DFT results

HSE06+D3(BJ) gives In3Te4 (R-3m) (+1% biaxial strain in the (0001) plane) a density of states within about 0.2 eV of the Fermi level of 0.175 states/eV per atom, an energy relative to the unstrained cell of 1.623 meV/atom and a mean in-plane stress, positive in tension of 0.897 GPa.

AM05 gives Al4NAs2Bi (I-4, #82) a density of states within about 0.2 eV of the Fermi level of 0.121 states/eV per atom.